Computed values

Within r2SCAN+rVV10 on rescaled r2SCAN geometries, interstitial C in V (Im-3m) (under 1 bar each of CH4 and H2, if no compound forms) (remark: the same calculation in r2SCAN missed its lab check on heats of solution; run without spin, though r2SCAN would give the crystal moments; beyond the dilute limit, so only a formal value) is found to have a common logarithm of the equilibrium C-to-host atom ratio in solid solution at 100 °C of 11.1, a common logarithm of the equilibrium C-to-host atom ratio in solid solution at 400 °C of 8.7 and a common logarithm of the equilibrium C-to-host atom ratio in solid solution at 800 °C of 7.8.